Simulation summary

compound	space group	case	method	remark	result
InGaAl2O6	Cm	neutral O vacancy (site 3 of 6), 30-atom cell, from the pure elements	r2SCAN	doubtful: it includes the strain energy of another functional's geometry	ΔE$_f$ 4.37 eV
In2Ga2SSe3	P3m1	-	LDA	-	calculated largest eigenvalue gap in the neighborhood of the Fermi level 0.374 eV; calculated gap between the highest occupied and lowest unoccupied levels 0.374 eV
rhombohedral MnZnPCl	R3m, rhombohedral	-	PBE+D3(BJ)	not the ground state	a 3.968 Å; unit-cell edge length c 19.53 Å; theoretical density 3.494 g/cm3; ⟨d$_{NN}$⟩ 2.353 Å; average interlayer distance d 6.509 Å
RuGe2	Fm-3m	(111) surface, 13.5 Å film	PBEsol	-	γ$_{surf}$ 0.78 J/m^2
orthorhombic Ta$_3$CN$_2$ (010) surface	Ama2, orthorhombic	t$_{film}$ = 4.5 Å	PBE	-	N(E) within ~0.2 eV of E$_F$ 0.905 states/eV per atom
triclinic MgCd$_2$ZnTe$_2$S$_2$	P1, triclinic	-	PET-OMat-S (machine-learned potential)	-	arithmetic mean of the Voigt and Reuss shear moduli 17.84 GPa; VRH-averaged elastic modulus E 47.30 GPa; Γ-point frequency of the computational cell's topmost phonon branch 324.3 cm⁻¹; mixing enthalpy with respect to I-4 MgCd$_2$ZnTe$_4$ and I-4 MgCd$_2$ZnS$_4$ 24.12 meV/atom; Poisson's ratio (Hill) 0.326; longitudinal wave velocity of the polycrystalline aggregate 3.865 km/s
orthorhombic GaAl$_2$PAs$_2$ (010) surface	Imm2, orthorhombic	t$_{film}$ = 12.0 Å	PBE+SOC	-	calculated E$_g$ (direct) 1.635 eV
rhombohedral CuInSSe	R3m, rhombohedral	-	PBE	without LO-TO splitting	highest phonon wavenumber at q = 0 (without LO–TO splitting) 316 cm⁻¹
cubic Zn$_3$CdSe$_4$	P-43m, cubic	magnesium atom occupying a cadmium lattice site, substituted fraction x = 1/4	PET-OMAD-S (machine-learned potential)	-	substitutional energy -1.29 eV
monoclinic Cd$_5$HgS$_6$	Pm, monoclinic	-	PBE0	-	calculated E$_{gap}$ 2.48 eV
trigonal CaSbAsO$_6$	P312, trigonal	-	r2SCAN+D3(BJ)	-	hole effective mass (harmonic mean over directions) 3.451 m₀; mixing enthalpy with respect to P-31m CaSb$_2$O$_6$ and P-31m CaAs$_2$O$_6$ 17.37 meV/atom
InGaPAs	P1	neutral P vacancy (site 1 of 3), 24-atom cell, from the pure elements	PBE	doubtful	ΔE$_f$ 2.14 eV